Q: What does PBEsol give for H diffusion along the coincidence interface of Mo(001) with TiN(001) (matched at 8:9 surface cells, rotated by 45°, TiN strained by -0.7% and -0.7%) (remark: the same calculation in r2SCAN missed its lab check; an idealized interface)?
A: The energy barrier for interstitial hydrogen migration parallel to [010] is 0.56 eV and the energy barrier for interstitial hydrogen migration parallel to [-100] is 0.56 eV.

Task: estimate the r2SCAN result for diffusion of H in bulk bcc W (remark: this method missed its lab check).
Answer: Em of interstitial H 0.22 eV

Q: What does r2SCAN give for H interface diffusion at the Mo(110) ∥ TaN(0001) CSL interface (WC-type TaN, Ta termination) (matched at 15:14 surface cells, rotated by 0.4°, TaN strained by 1.4% and -0.7%) (remark: this method missed its lab check; an idealized interface)?
A: The energy barrier for interstitial hydrogen migration parallel to [-111] is 0.74 eV and the energy barrier for interstitial hydrogen migration parallel to [1-12] is 0.71 eV.

Task: estimate the r2SCAN result for hydrogen grain-boundary diffusion along the CSL Σ5 (210)[001] symmetric tilt boundary in face-centred cubic aluminum (remark: this method missed its lab check).
Answer: energy barrier for interstitial hydrogen migration parallel to [001] 0.26 eV and energy barrier for interstitial hydrogen migration parallel to [1-20] 0.26 eV